{"formula": "Ba3Ag4Sn4", "sg": "Immm", "xc": "r2SCAN+rVV10", "bulk modulus [GPa]": 49}